Formula, Space group, System, Functional, Remark, Result
a shorted capacitor of polar (Pca21) Hf0.5Zr0.5O2 (001) between Mo(110) electrodes, -, "8 cation planes thick, ordered alloy, bcc Mo strained to fit the film, abrupt single-domain model, polarization counted from cubic fluorite", r2SCAN+rVV10, the same calculation in HSE06 missed its lab check, n-type SBH (polarization away from the interface) 1.63 eV; Schottky barrier for electrons ΦBn (P toward the contact) 1.41 eV; Φp (P pointing away from the interface) 2.98 eV; hole Schottky barrier height with polarization pointing toward the interface 3.20 eV
the aqueous cleavage of the Si-O bond of Si(CH3)3-OSiH3 (a cluster model of a low-k organosilicate) by HF with H3PO4, -, "3 further explicit waters, etchant at 1 mol/L, its parts already together, direct path with no adduct", ωB97M-V/SMD//B3LYP-D4, this method missed its lab check, "electronic energy ΔE of the prereaction complex referenced to the free reactants -35.5 kJ mol⁻¹; electronic energy of the transition state relative to the separated reactants (Si-F forms, Si-O breaks and 4 H transfers) 36.9 kJ/mol; electronic energy of the product complex relative to the isolated reactants -35.1 kJ mol⁻¹"
OH-terminated amorphous SiO2 (4.1 OH nm⁻²), -, "reaction O-[C3H9Si]* + MoO2Cl2 → O-MoO2Cl* + [C3H9Si]Cl at a full inhibitor layer of (dimethylamino)trimethylsilane (bound by SiMe3(NMe2) + H* → SiC3H9* + C2H7N; 2.8 per nm²), less one molecule per cell,, at a gas pressure of 10 Pa, in a 1.45 nm² simulation cell", transition-state theory on ωB97M-V//r2SCAN+rVV10, not checked against measurements; one patch of a glass that a learned potential made; the slab has a lower form; with estimated vibrations, "lg(k/s⁻¹) for the reaction starting from the adsorbed state, 400 °C 2.9"
amorphous InGaZnO4, -, "Ga atom (bonded to 4 O; 3.32 Å from the defect) at an O vacancy (charge 0; the missing O was bonded to 1 In, 1 Ga and 2 Zn; nearest metals Zn at 1.5 Å, Ga at 2.0 Å, Zn at 2.3 Å, In at 2.9 Å and Ga at 3.3 Å)", r²SCAN, such values missed their lab check; a learned potential made the glass, gallium-71 quadrupolar coupling C_Q -24.2 MHz; quadrupolar asymmetry parameter ηQ 0.58
amorphous Al2O3 with a surface OH density of 7.2 nm⁻², -, "surface Al atom (bonded to 5 O, and to N of the adsorbate; 1.9 Å below the adsorbate-free surface's top heavy atom) beside intact adsorbed HNEtMe, 0.90 nm⁻² coverage", r2SCAN on r2SCAN+rVV10 geometries, "one small patch, and a learned potential made the glass; the surface is metastable, as it has a lower form", "ground-state QTAIM charge of Al 2.51 e; final-state Bader charge of Al, including the core-hole charge 2.93 e"
ordered Hf0.5Zr0.5O2, "Cmmm, No. 65", "Al(Hf) defect, μi = μi(pure element) for every species", rev-vdW-DF2 with HSE06 band edges, not checked against measurements, ΔHf (EF = E_VBM + Eg/2) 2.71 eV; ground-state defect charge for EF − EV = Eg/2 -1 e
reaction Ru(CH3NC(CH3)NCH2)(Me-amd)(CO)2* → Ru(Me-amd)(CO)2* + CH3NC(CH3)NCH2* on Ru/Si-terminated CsCl-type RuSi(110), -, "Me-amd: N,N'-dimethylacetamidinate", optB88-vdW//rev-vdW-DF2, this method puts whole depositions too far uphill, "surface reaction energy ΔE, each adsorbate in its own cell -0.76 eV"
"molecular O2 trapped interstitially in an amorphous In/Ga/Zn oxide, In:Ga:Zn = 10:1:1", -, "site adjoining a void, optimized at q = 0 to O2 of spin multiplicity 3, one O with a 2.49 Å bond to Zn, the other with no M–O bond, εF at the CBM, chemical potential from O2 gas", HSE06 (relaxed in HSE06), "a learned potential made the glass; not checked against measurements, and a related check on crystals missed; without dispersion; one site in one model", "defect formation energy, q = 0 1.02 eV"
"Ru (0001), bare", -, "reaction HfCp(NMe2)3 → C11H22HfN3* + H* (by C-H scission; HfCp(NMe2)3 = (cyclopentadienyl)tris(dimethylamido)hafnium) at a full inhibitor layer of (dimethylamino)trimethylsilane (bound by SiMe3(NMe2) → SiC5H14N* + ½ H2; 1.9 per nm²), slab cell with a surface area of 1.57 nm²", optB88-vdW//r2SCAN+rVV10, "not checked against measurements; the inhibitors move aside, over an unknown barrier", "reaction energy to the adsorbed products, relative to the separated reactants -0.71 eV"
"HfO2 (polar orthorhombic, No. 29) doped with Y and Ta on 6.25% and 6.25% of the cation sites respectively", -, "0 GPa, Hf28Y2Ta2O64 quasirandom supercell, single configuration", HSE, not checked against measurements, unit-cell edge length a 5.252 Å; lattice constant b 5.045 Å; lattice parameter c 5.072 Å
Sc in place of Ga paired with a vacancy of N at the 180° domain wall on (10-10) in wurtzite GaN, -, "the zigzag inversion boundary IDB*, charge +1, defect at (0.333, 0.667, 0) and (0.333, 0.667, -0.5) of the non-polar parent's cell, one defect per 99 Å² of wall, wall moving held flat", LDA on r2SCAN+rVV10 geometries, "not checked against measurements; uncorrected for its images' field, which can attract the wall", "barrier to the wall stepping through the defect in the more favorable direction 3.037 eV; Ea for the wall step through the defect, harder direction 3.405 eV; overall energy barrier for the domain wall to pass the defect, easier direction 3.875 eV; ΔE_barrier for the DW to pass the defect, overall, harder direction 3.935 eV"
amorphous Ga-Zn-O with Ga:Zn = 1:5, -, "Zn atom (bonded to 3 O and 1 H; to 3 O without the defect; 1.78 Å from the defect) at interstitial H (charge -1; as H on metal; nearest metals Zn at 1.6 Å, Zn at 1.8 Å, Zn at 1.9 Å, Zn at 3.3 Å and Zn at 3.4 Å)", HSE06 on r2SCAN geometries, such values missed their lab check; a learned potential made the glass; usually not the lowest form at this charge, electric quadrupole interaction constant C_Q(⁶⁷Zn) -27.2 MHz
amorphous In-Zn oxide (In:Zn = 2:1), -, "Zn atom (bonded to 4 O; 3.33 Å from the defect) at an O vacancy (charge 0; the missing O was bonded to 2 In and 2 Zn; nearest metals In at 1.7 Å, Zn at 2.2 Å, In at 2.4 Å, Zn at 2.6 Å and Zn at 3.3 Å)", r²SCAN, not checked against measurements; a learned potential made the glass; with the core hole its sign may differ, initial-state chemical shift of the Zn 1s binding energy from its mean in the defect-free film 0.25 eV; initial-state Zn 1s core-level binding energy shift relative to the same atom in the defect-free structure 0.05 eV
gas-phase dissociative ionization e⁻ + Si(NH2)(OMe) → Si(OMe)⁺ + NH2 + 2 e⁻, -, -, CCSD(T)//ωB97X-D3(BJ), not checked against measurements, thermodynamic threshold energy at 0 K 10.65 eV
Hf substituting for Al at the 180° domain wall on (10-10) in wurtzite AlN, -, "zigzag inversion domain boundary IDB*, +2% biaxial strain in the basal plane, charge state +1, one defect per 93 Å² of wall area", PBEsol on r2SCAN+rVV10 geometries, "not checked against measurements; uncorrected for its images' field, which can attract the wall", defect–domain-wall binding energy (positive = attractive) 0.074 eV; magnitude of ΔE between the domains on either side of the wall 0.000 eV
gas-phase dissociation PdCp(allyl)⁺ → PdCp⁺ + allyl, -, -, ωB97M-V//ωB97X-D3(BJ), not checked against measurements, ΔE_diss(0 K) 2.87 eV